DFT results

Within r²SCAN, Se substituting for Cl (site 1 of 2) in Cs4AuHCl2 (P2/m) (1 in 8) (remark: doubtful) is found to have a largest spin moment on one atom of 0.786 μB.
Within HSE06, DyLiRbCsBr₆ (Pmmm, No. 47) is found to have a largest spin moment on one atom of 4.979 μB.